When a surface Zr atom (bonded to 4 O and 2 F; 1.1 Å below the surface's top heavy atom; one of 4 alike) of monoclinic ZrO$_{2}$(001) after fluorination, with 7.5 F atoms/nm² in bridge sites is calculated with PBEsol ΔSCF on r2SCAN+rVV10 geometries (remark: its lab check passed, but had no case like this; less sure for a transition metal in a compound), the zirconium 3d5/2 core-electron binding energy shift (ΔCEBE) from the same level in the substrate is 0.20 eV.

We ran HSE06 ΔSCF on r2SCAN+rVV10 geometries on a Zr atom (in a molecule with no bond to the surface; bonded to 4 N) of intact adsorbed Zr(NEtMe)4 on amorphous SiO$_{2}$ with 4.1 Si-CH$_{3}$ groups/nm² (coverage 0.69 × 10¹⁴ cm⁻²) (remark: not checked against measurements; one small patch, and a learned potential made the glass; less sure for a transition metal in a compound) and found that its core-level Zr 3d5/2 binding-energy shift (relative to Zr bonded to 4 N in gaseous Zr(NEtMe)4) is -0.64 eV.

We ran PBEsol ΔSCF on r2SCAN+rVV10 geometries on a Zr atom (bonded to 4 Cl, and to Ru of the surface) of intact adsorbed ZrCl4 on pristine RuAl (110) facet (coverage 1.00 × 10¹⁴ cm⁻²) (remark: not checked against measurements; less sure for a transition metal in a compound) and found that its Zr 3d5/2 BE shift from Zr with 4 bonded Cl neighbors in ZrCl$_{4}$ vapor (WF of the adsorbate-free surface added) is -4.12 eV.

When a Zr atom (in C6H18N3Zr; bonded to 3 N, and to 3 O of the surface) of reacted ZrCp(NMe2)3 (split into C6H18N3Zr (on Al and O) and C5H5 (on Al)) on bare (0001) surface of α-Al$_{2}$O$_{3}$ (coverage 0.73 × 10¹⁴ cm⁻²) is calculated with PBEsol ΔSCF on r2SCAN+rVV10 geometries (remark: not checked against measurements; other products may be lower; less sure, as electrons probably drifted into a level that the hole pulls down; less sure for a transition metal in a compound), the core-level Zr 3d5/2 binding-energy shift (relative to Zr bonded to 3 N and 5 C in gaseous ZrCp(NMe2)3) is 1.33 eV.

We ran r2SCAN ΔSCF on r2SCAN+rVV10 geometries on a Zr atom (bonded to 4 N, and to N of the surface) of intact adsorbed Zr(NMe2)4 on pristine TiN (100) facet (coverage 0.86 × 10¹⁴ cm⁻²) (remark: not checked against measurements; less sure for a transition metal in a compound) and found that its core-level Zr 3d5/2 binding-energy shift (relative to Zr bonded to 4 N in gaseous Zr(NMe2)4, after adding the adsorbate-free surface's work function) is -2.05 eV, its initial-state part of the Zr 3d5/2 shift (relative to Zr bonded to 4 N in gaseous Zr(NMe2)4, after adding the adsorbate-free surface's work function) is 0.81 eV and its final-state (screening) part of the Zr 3d5/2 shift (relative to Zr bonded to 4 N in gaseous Zr(NMe2)4, after adding the adsorbate-free surface's work function) is -2.86 eV.

When a Zr atom (bonded to 4 N, and to 3 Co of the surface) of intact adsorbed Zr(NEtMe)4 on bare CoSi2(111), ending in a Si-Co-Si trilayer (coverage 0.91 per nm²) is calculated with RPBE ΔSCF on r2SCAN+rVV10 geometries (remark: not checked against measurements; less sure for a transition metal in a compound), the core-level Zr 3d5/2 binding-energy shift (relative to Zr bonded to 4 N in gaseous Zr(NEtMe)4, after adding the adsorbate-free surface's work function) is 0.48 eV.